Simulation summary

gas-phase reaction GeCl3(acac) → GeCl2(acac) + Cl, acac: acetylacetonato | a collision-limit estimate on PBE0-D3(BJ) (remark: not checked against measurements) | log10 of an upper bound on the high-pressure rate constant in s⁻¹ (200 °C): -19.1 | log10 of an upper bound on the high-pressure rate constant in s⁻¹ (300 °C): -12.9 | log10 of an upper bound on the high-pressure rate constant in s⁻¹ (400 °C): -8.4